Calculated properties

formula  space group  case  experimental value  functional  remark  result
the gas-phase dissociative ionization e⁻ + InMe2(CF3) → InMe2 + CF3⁺ + 2 e⁻  -  -  -  B2GP-PLYP-D3(BJ)//ωB97X-D3(BJ)  not checked against measurements  thermochemical threshold energy at 0 K 11.81 eV
B2 TiOs  -  cell and coordinates from the r²SCAN meta-GGA  -  r²SCAN + Boltzmann transport with a constant relaxation time  this method missed its lab check on Hall coefficients for a constant mean free path  ordinary weak-field Hall coefficient at 295 K (negative if electron-like) 6.06 ×10⁻¹⁰ m³/C
the gas-phase ion-pair formation e⁻ + CF3OCHF2 → CF3O⁻ + CHF2⁺ + e⁻  -  parent molecule: difluoromethyl trifluoromethyl ether  -  PBE0-D3(BJ)//ωB97X-D3(BJ)  not checked against measurements  thermochemical threshold energy at 0 K 8.77 eV
ZnEt2 adsorbed on a free monolayer of h-BN  -  coverage 0.74 per nm², intact  -  r²SCAN+rVV10  not checked against measurements  adsorption energy (negative if bound) -0.48 eV
fully dehydroxylated, siloxane-bridged α-quartz SiO2(0001) following uptake of 4.9 HF/nm² on the clean surface  -  removal of one surface atom as SiF4(g), 1.44 nm² surface cell  -  r²SCAN+rVV10  not checked against measurements; a rebuilt layer, which a real surface needn't reach; an upper bound  removal energy (at the easiest site found, with any ligands taken from the surface) 7.41 eV
bare, unpassivated NiSi(010) (space group No. 62, Pnma setting, b shortest)  -  Cl atom (bonded to Al, and to Si of the surface) of intact adsorbed AlMe2Cl, surface coverage 0.89 nm⁻²  -  PBEsol ΔSCF on r²SCAN+rVV10 geometries  not checked against measurements; the thin slab distorts; the surface is metastable, as it has a lower form; at best metastable, as a reacted form is lower  core-level Cl 2p3/2 binding-energy shift (relative to Cl bonded to Al in gaseous AlMe2Cl, after adding the adsorbate-free surface's work function) -1.23 eV
gaseous Te(SiMe3)  -  name: (trimethylsilyl)tellurium  -  ωB97X-D3(BJ)  -  zero-point energy 3.050 eV
bare W(110)  -  reaction TaCl5 → TaCl4* + Cl* at a full inhibitor layer of butanethiol (bound by BuSH → C4H9* + S* + ½ H2; 2.7 per nm²), less one molecule per cell,, 1.48 nm² cell  -  rev-vdW-DF2//r²SCAN+rVV10  not checked against measurements; an unconfirmed saddle; the inhibitors move aside, over an unknown barrier  transition-state energy (relative to the separated reactants) -2.70 eV; activation barrier (from the adsorbed state) 0.38 eV
reaction IrCl* → Ir* + Cl* on Ir(111) precovered with 7.8 CO per nm²  -  surface cell area 1.03 nm²  -  rev-vdW-DF2  this method missed its lab check on clean surfaces' barriers; the layer rearranges into a higher form than its reference, and a lower one may exist  activation barrier from the adsorbed reactant 1.38 eV; reverse activation barrier from the separately adsorbed products 0.64 eV; energy of the transition state less that on the clean surface, both relative to the gas 0.95 eV
In-Ga-Zn oxide (amorphous, 1:3:2 metal atomic ratio)  -  O atom (bonded to 1 In and 2 Ga; 3.94 Å from the defect) at interstitial H (charge -1; as a hydroxyl; nearest metals Ga at 2.4 Å, Ga at 2.4 Å, In at 2.6 Å, In at 2.6 Å and Ga at 3.0 Å)  -  LAK on r²SCAN geometries  such values missed their lab check; a learned potential made the glass; it may ionize in a larger cell; metals trap two of the electrons, and in HSE06 such forms are almost never as stable as charge +1  quadrupole coupling C_Q of ¹⁷O 5.49 MHz
3C-SiC (F-43m) with Al on 1.56% of the C sites (7.6×10²⁰ cm⁻³)  -  periodic array of neutral dopants, at the undoped r2SCAN lattice, no spin-orbit coupling  -  LAK on r²SCAN geometries  not checked against measurements  band velocity relative to the undoped band's (corrected for the array's band folding, valence band, at the level that one hole per dopant would reach) 0.86; spectral weight kept by the unfolded band (valence band, at the level that one hole per dopant would reach) 80 %; share of the band on Al (valence band, at the level that one hole per dopant would reach) 0.5 %; share of the band on the replaced atom before doping (valence band, at the level that one hole per dopant would reach) 1.1 %
β-trisilicon tetranitride  P6_3/m  hydrogen-boron pair (H(i)–B(Si)), ground-state structure at each charge state q  -  HSE06  it may have changed its form; not checked against measurements  change in formation energy at -2% biaxial strain in the (001) plane (charge 0) -156 meV; change in formation energy at +2% biaxial strain in the (001) plane (charge 0) -210 meV
interstitial H in amorphous In-Ga-Zn oxide (In:Ga:Zn = 1:3:6)  -  154-atom sample no. 4  -  HSE06 (relaxed in HSE06) + transition-state theory with r²SCAN prefactors  a learned potential made the glass; the activation energy is too high, to judge by measurements  activation energy of the defect's diffusivity (charge +1, 100 to 400 °C) 1.00 eV; log10 of the diffusivity's Arrhenius prefactor in cm²/s (charge +1, 100 to 400 °C) -1.4
clean Si(001)-(2×1) with one top-layer As neighbour that is not bonded to the reaction site, at the nearest like site  -  reaction PH3(g) → PH2* + H* (dissociative adsorption) at the two atoms of one dimer (bare Si and bare Si), 2.36 nm² surface cell  -  HSE06-D3(BJ)//r²SCAN+rVV10  r2SCAN+rVV10 missed its lab check on barriers; the adsorbed state is at another site  activation barrier (from the adsorbed state) 0.82 eV
ligand redistribution MoOF4(g) + Al(CH3)2Cl(g) → MoOClF3(g) + Al(CH3)2F(g)  -  -  -  ωB97M-V//ωB97X-D3(BJ)  not checked against measurements  reaction enthalpy at 298 K -1.1 kJ/mol; Gibbs energy of reaction at 100 °C and 1 bar -6.2 kJ/mol; Gibbs energy of reaction at 200 °C and 1 bar -7.6 kJ/mol; Gibbs energy of reaction at 300 °C and 1 bar -8.9 kJ/mol; Gibbs energy of reaction at 400 °C and 1 bar -10.3 kJ/mol
Ce-doped monoclinic HfO2 (P21/c) with 6.25% of cation sites substituted  -  in-plane cell vectors of the polar phase's (111) plane scaled by +1% biaxial strain, own orientation of lowest energy, one special quasi-random Hf30Ce2O64 cell  -  r²SCAN+rVV10  the monoclinic phase is strongly distorted  mean Born effective charge of Ce 5.38 e; mean Born effective charge of Hf 5.26 e; mean Born effective charge of O -2.63 e
amorphous In-Zn oxide (In:Zn = 2:1)  -  hydroxyl's O at interstitial H (charge +1)  -  HSE06 ΔSCF on r²SCAN geometries  a learned potential made the glass; without the cell's charged background, about 0.2 eV higher per unit of positive charge; some sites include a lasting rearrangement of the glass  core-level O 1s binding-energy shift (relative to its element's mean in the defect-free film, mean over 8 sites) 1.53 eV; core-level O 1s binding-energy shift (relative to its element's mean in the defect-free film, lowest of 8 sites) 0.94 eV; core-level O 1s binding-energy shift (relative to its element's mean in the defect-free film, highest of 8 sites) 2.30 eV
amorphous AlF3  -  reaction Al* + 3 F* + 2 HNMe2(g) → Al vacancy + AlF(NMe2)2(g) + 2 HF(g) at a top Al atom (originally bonded to 5 F), 1.39 nm² cell  -  HSE06-D3(BJ)//r²SCAN+rVV10  r2SCAN+rVV10 missed its lab check on which materials etch; one site of one small amorphous model  overall reaction energy per atom removed 5.81 eV
monoclinic hafnium(IV) oxide  -  titanium interstitial, net magnetization 1 μB (q = -1), 0 μB (q = -2)  -  DD-r²SCAN  the host also self-traps holes; such values missed their lab check  emission width at 0 K (hole capture at charge -2) 0.42 eV
hydrogen interstitial defect in amorphous In-Ga-Zn oxide of metal composition In:Ga:Zn = 2:1:2  -  average over samples  -  HSE06 (relaxed in HSE06) + transition-state theory with r²SCAN prefactors  a learned potential made the glass; the activation energy is too high, to judge by measurements  log10 of the defect's diffusivity in cm²/s (at 100 °C, Fermi level at the conduction band minimum, with trapping at charge -1) -18.3; log10 of the defect's diffusivity in cm²/s (at 200 °C, Fermi level at the conduction band minimum, with trapping at charge -1) -14.7; log10 of the defect's diffusivity in cm²/s (at 300 °C, Fermi level at the conduction band minimum, with trapping at charge -1) -12.3; log10 of the defect's diffusivity in cm²/s (at 400 °C, Fermi level at the conduction band minimum, with trapping at charge -1) -10.7
amorphous In-Zn mixed oxide with a molar In-to-Zn ratio of 1:3  -  Zn atom (neighbours O at 1.96, 2.01 and 2.03 Å; H at 1.67 Å; nearest metal Zn at 2.83 Å; 1.67 Å from the defect) at an O vacancy holding one H (charge +1; as H on metal; the missing O was bonded to 1 In and 3 Zn; nearest metals Zn at 1.9 Å, Zn at 1.9 Å, Zn at 2.5 Å, In at 2.7 Å and In at 3.3 Å)  -  LAK on r²SCAN geometries  such values missed their lab check; a learned potential made the glass; the structure isn't a minimum in HSE06  quadrupole coupling C_Q of ⁶⁷Zn 17.1 MHz; field-gradient asymmetry η 0.57
barium hafnium oxide Ba2HfO4  I4/mmm  -  -  r²SCAN+rVV10 with PBEsol's Born charges and ε∞  -  static dielectric constant (at 0 K) 27.1
amorphous Ga-Zn oxide (Ga:Zn = 1:2)  -  O atom (bonded to 4 Zn; 3.94 Å from the defect) at an O vacancy holding one H (charge -1; as H on metal; the missing O was bonded to 2 Ga and 1 Zn; nearest metals Zn at 1.6 Å, Ga at 1.8 Å, Zn at 3.0 Å, Ga at 3.2 Å and Zn at 3.3 Å)  -  HSE06 on r²SCAN geometries  such values missed their lab check; a learned potential made the glass; metals trap two of the electrons, and in HSE06 such forms are almost never as stable as charge +1  quadrupole coupling C_Q of ¹⁷O -2.27 MHz
4-atom Ag cluster on a free-standing MoS2 monolayer with 1/16 of the top-layer S atoms removed  -  unreacted with the surface  -  r²SCAN+rVV10  this method missed its lab check; the flat form isn't level  energy of the heaped or upright form less the flat-lying form -0.48 eV
hafnium zirconate  Cmmm  silicon on the oxygen site, Wyckoff site 4g with 1 Hf and 2 Zr neighbors at an average distance of 2.10 Å  -  r²SCAN with HSE06 band edges  an unsure finite-size correction; such peaks were too low in GaN  emission peak if radiative (electron capture at charge +5) 0.95 eV
Mo(C6H6) adsorbed on Mo(110) precovered with 4.5 CN per nm²  -  1.12 nm² cell  -  optB88-vdW//rev-vdW-DF2  the same calculation in rev-vdW-DF2 missed its lab check on clean surfaces; the layer rearranges into a higher form than its reference, and a lower one may exist  formation energy (against Mo(s), CH4(g) and H2(g)) 4.56 eV
an isolated pair of neutral C and F atoms  -  lowest electronic state found, head-on collision, by centre-of-mass energy  -  scalar-relativistic ωB97M-V  not checked against measurements  distance of closest approach (at 1 eV) 0.929 Å; distance of closest approach (at 3 eV) 0.899 Å; distance of closest approach (at 10 eV) 0.826 Å; distance of closest approach (at 30 eV) 0.715 Å; distance of closest approach (at 100 eV) 0.557 Å; distance of closest approach (at 300 eV) 0.4008 Å
γ-TiAl  P4/mmm  (101) top surface, current along [010], single crystal with fully diffuse surfaces  -  r²SCAN + a Boltzmann size-effect model  not checked against measurements; its bulk resistivity comes from a calculation that missed its lab check  square-wire resistivity at 295 K (5 nm wide) 27.1 μΩ cm; square-wire resistivity at 295 K (10 nm wide) 20.6 μΩ cm; square-wire resistivity at 295 K (20 nm wide) 17.3 μΩ cm
monoclinic MoO2  P21/c  -  formation enthalpy = -587.9 kJ/mol (monoclinic, 298 K)  rev-vdW-DF2  not checked against measurements  formation energy -2.09 eV/atom
elementary step WOCl2* + * → WOCl* + Cl* on tetragonal WSi2(112) with Si termination  -  -  -  optB88-vdW//rev-vdW-DF2  the same calculation in rev-vdW-DF2 missed its lab check  activation barrier from the adsorbed reactant 0.07 eV
monoclinic (P21/c) Hf0.5Zr0.5O2 with Si on 6.25% of the cation sites and uncompensated vacancies on 3.12% of the O sites  -  stress-free, one quasi-random Hf15Zr15Si2O62 cell  -  r²SCAN+rVV10  -  mean Bader charge of Si 2.20 e; mean Bader charge of Hf 2.71 e; mean Bader charge of Zr 2.64 e; mean Bader charge of O -1.37 e
polar orthorhombic (Pca21) HfO2 with La on 12.5% of the cation sites and Ta on 12.5% of the cation sites  -  stress-free, one quasi-random Hf24La4Ta4O64 cell, uniform polarization reversal with the polar and spacer layers swapping roles  -  r²SCAN+rVV10  the polar phase is strongly distorted  volume per cation site (at the transition state) 36.51 Å³; theoretical band gap (at the transition state) 4.51 eV